compound, symmetry, case, method, remark, specific surface energy [J m⁻²]
rock-salt InN, Fm-3m, "(001) surface, 9.3 Å film", PW91, doubtful: it includes the strain energy of another functional's geometry, 0.69
CoMoTa2, "Fm-3m, no. 225", "(110) surface, 8.9 Å thick film", DFT (PBE), -, 2.50
cubic Na3SbSe4, -, "(001) surface, 14.8 Å thick film", MACE-MPA-0 (machine-learned potential), -, 0.20
double perovskite TaLa2LiO6, -, "(010) surface, 5.8 Å thick film", vdW-DF-cx, doubtful: it includes the strain energy of another functional's geometry, 1.41